DFT results

monoclinic HfO$_2$ [P2$_1$/c], nearest-neighbor Sr$_\text{Hf}$–Sr$_\text{Hf}$ pair
functional: PBE0
remark: the host may rearrange around Sr_Hf–Sr_Hf(-2); the host may rearrange around Sr_Hf(0)
binding energy (positive if they attract) (Sr_Hf(-2) + Sr_Hf(0) → Sr_Hf–Sr_Hf(-2)): 1.25 eV